DFT results

HSE06 hybrid DFT predicts that Cu_Ga defect near the interface between amorphous Al2O3 and the amorphous InGa3Zn2O8 beneath it (0.4 Å into the amorphous InGa3Zn2O8 from interface 1, at a site bonded to 4 O) (remark: one site in one model; a metastable level; the glass itself may hold the carrier; includes a wider rearrangement of the stack; involves a charge at which the stack's own anions bond to each other; not converged with the cell's size; an unsure charge correction; a broken-symmetry spin state; its depth differs with its charge; includes rebonding) has an ε_vert(+4→+3) − E_VBM(a-InGa3Zn2O8) of 2.24 eV and a mass-weighted structural difference between the equilibrium geometries in charge states +4 and +3 of 16.2 amu^½ Å.